As1 Zn1 Zr2 (space group Amm2, #38) by r2SCAN → imaginary part of the interband dielectric function at 0.5 eV 42, imaginary part of the interband dielectric function at 0.75 eV 23, imaginary part of the interband dielectric function at 1 eV 18, imaginary part of the interband dielectric function at 1.25 eV 18, imaginary part of the interband dielectric function at 1.5 eV 21, imaginary part of the interband dielectric function at 2 eV 15
Zn2Ga4Al3 (space group P3m1) by r2SCAN → width of the photon-energy range with hyperbolic dispersion 0.00 eV, average interband contribution to Im(ε) in the 800–2500 nm range 101